Calculations on C10H11NO2 [P21] with r2SCAN+rVV10 shifted to the HSE06 gap yield a long-wavelength limit of the optical refractive index n_∞ of 1.70, a high-frequency dielectric constant of 2.90, an index of refraction n for 589 nm light of 1.74, a long-wavelength birefringence of 0.159, a birefringence Δn at 589 nm of 0.185 and an Abbe value of 27.

With r2SCAN shifted to the HSE06 gap with spin–orbit coupling, we obtain for CaYbBr4 [C2/m] a long-wavelength limit of the optical refractive index n_∞ of 1.80, a high-frequency dielectric constant of 3.23, an index of refraction n for 589 nm light of 1.87, a long-wavelength birefringence of 0.102, a birefringence Δn at 589 nm of 0.154 and an Abbe value of 9.6.

Calculations on Ba8Bi4O17 [Cm] with r2SCAN shifted to the HSE06 gap yield a long-wavelength limit of the optical refractive index n_∞ of 2.19, a high-frequency dielectric constant of 4.80, an index of refraction n for 589 nm light of 2.46, a long-wavelength birefringence of 0.064, a birefringence Δn at 589 nm of 0.218 and a lowest photon energy with direct absorption coefficient α_dir ≥ 1 μm⁻¹ of 1.91 eV.

Calculations on C₈H₁₂N₂S₄ [P2₁/c, #14] with r2SCAN+rVV10 shifted to the HSE06 gap yield a long-wavelength limit of the optical refractive index n_∞ of 1.84, a high-frequency dielectric constant of 3.39, an index of refraction n for 589 nm light of 1.88, a long-wavelength birefringence of 0.156, a birefringence Δn at 589 nm of 0.172 and an Abbe value of 30.